Simulation summary

When Cu2RuO5 in P-1, triclinic is calculated with r²SCAN, the enthalpy of formation is -0.81 eV per atom.
When InSiPS2 in P6_3/mmc, hexagonal is calculated with r2SCAN+rVV10, the enthalpy of formation is -0.29 eV per atom.
We ran r²SCAN on BaFeTe3 in P1 and found that its enthalpy of formation is -0.83 eV per atom.
We ran r2SCAN+rVV10 on ScGaTe2Se in P2_1/m, monoclinic and found that its enthalpy of formation is -1.08 eV per atom.
We ran r2SCAN+U on V2As2O7 in I4_1md, tetragonal and found that its enthalpy of formation is -1.80 eV per atom.
When Si2Te3 in R-3, rhombohedral is calculated with rev-vdW-DF2, the enthalpy of formation is -0.02 eV per atom. In the lab, Si2Te3 (P-31c) shows a formation enthalpy of -18.6 kcal/mol (298 K).
We ran r2SCAN+rVV10 on AgGa2As in I4/mcm, tetragonal and found that its enthalpy of formation is 0.20 eV per atom.
We ran r²SCAN on Zr3CoZn in P4/mmm, tetragonal and found that its enthalpy of formation is -0.24 eV per atom.
We ran r2SCAN+rVV10 on Cr(NH3)4ICl2 in C2/m and found that its enthalpy of formation is -0.69 eV per atom.
When Ca2LuBe2Si3 in Cmcm is calculated with GGA-PBEsol, the enthalpy of formation is -0.43 eV per atom.
When Zr5C4Sb in P6_3/mmc, hexagonal is calculated with GGA-PBEsol, the enthalpy of formation is -0.92 eV per atom.
When Y4CoSi2 in Pnma, orthorhombic is calculated with r²SCAN, the enthalpy of formation is -0.59 eV per atom.
We ran r2SCAN+rVV10 on Li2IrTeSe5 in P2_1/m, monoclinic and found that its enthalpy of formation is -0.60 eV per atom.
We ran r2SCAN+U on Ba3VO4(PO4) in R3m, rhombohedral and found that its enthalpy of formation is -3.15 eV per atom.
We ran r2SCAN+rVV10 on AgBiRuO4 in P4/nmm and found that its enthalpy of formation is -0.87 eV per atom.
When BaTi5Al3 in P2_1/m, monoclinic is calculated with r²SCAN, the enthalpy of formation is -0.17 eV per atom.